Computed values

[DFT (PBEsol)] hexagonal TaWIr6 [P-6m2], (0001)-plane biaxial strain: +2%, cell clamped out of plane: theoretical bandgap energy = 0.00 eV
[DFT (PBEsol)] Mg2Pb2ZnSe5 [Imm2]: theoretical bandgap energy = 1.19 eV
[HSE06 hybrid DFT] trigonal Sr2MgTe3 [P-3m1], P3m1 chemical order, 17% hetero-pairs: atomic volume = 33.4 Å³ per atom
[SOGGA11] trigonal CrVHfN3 [P3m1]: average DOS within approximately ±0.2 eV of the Fermi level = 0.502 states/eV per atom, spin polarization around the Fermi energy = 1.50 %, maximum local spin moment = 2.231 μ_B
[r2SCAN meta-GGA] nickeline (NiAs): lowest optical-branch frequency at the BZ center (negative for an imaginary mode) = 118.3 cm⁻¹
[DFT (PBEsol)] tetragonal La3Ni2N6 [I4/mmm], at 6 GPa (remark: doubtful: the average over energy may be far from the value at the Fermi level itself, and can even change the other way): average DOS within approximately ±0.4 eV of the Fermi level = 0.648 states/eV per atom
[HSE06 hybrid DFT] trigonal Co2AgCu2In [P3m1]: net magnetization = 0.63 μB per atom
[DD-PBE0] orthorhombic ordered TlOCl0.5Br0.5 [Pmm2]: theoretical bandgap energy = 2.07 eV
[DFT (PBEsol)] tetragonal Ta4Pt5Pd [P4/mmm]: compression modulus = 260 GPa
[MACE-MPA-0 (machine-learned potential)] orthorhombic Mg2Ni2Al [Immm]: compression modulus = 81 GPa
[DFT-LDA] trigonal PbWS2Se2 [P-3m1], same cell size and shape as SnWS2Se2: average DOS within approximately ±0.2 eV of the Fermi level = 0.342 states/eV per atom
[HSE06 hybrid DFT] monoclinic SiO2 [P2_1], strained +1.5% in shear between [100] and [010]: theoretical bandgap energy = 7.40 eV; vs lab value: unstrained SiO2 (phase not stated): band gap = 9.0 eV (indirect)